DFT results

The ligand transfer F* + SiHCl(CH3)2 → H* + SiFCl(CH3)2, which hands H to a top Ga atom (originally bonded to 5 F) on GaF$_3$(01$\bar{1}$2) slab at its fivefold-coordinated site (2.01 nm² surface cell) was studied in r2SCAN+rVV10, where its H-Ga distance of the newly formed bond in the product equals 1.57 Å.